formula; space group; method; result
monoclinic (S4)(PF6)2; C2/m, #12; r2SCAN+D4; formation enthalpy -2.12 eV per atom
tetragonal Na2MnSiSe4; I-4, #82; r²SCAN; net magnetic moment μ 0.00 μ_B/atom
hexagonal PdAu2Bi3; P6_3mc, #186; r²SCAN; "rigidity modulus 16 GPa; elastic modulus 44 GPa"
SrCu4P2; R-3m; r2SCAN+rVV10; net magnetic moment μ 0.00 μ_B/atom
CuBe4Al; P63mc; r²SCAN; "ρ_calc 3.69 g/cm³; formation energy ΔEcp relative to the most competing phases 12 meV/atom; cohesive energy 3.87 eV per atom; total DOS at the Fermi energy 0.08 per eV per atom"
MnCoSb; P42/mmc; r²SCAN; mean atomic volume 16.9 A^3/atom
tetragonal SrMnSbF; P4/nmm, #129; r²SCAN; "maximum local moment m_max 4.12 μ_B; Js 0.00 T; energy gain of the FM state over the most stable alternative spin configuration -347 meV per magnetic atom"
rhombohedral AgNiMoF6; R3, #146; r2SCAN+U; net magnetic moment μ 0.56 μ_B/atom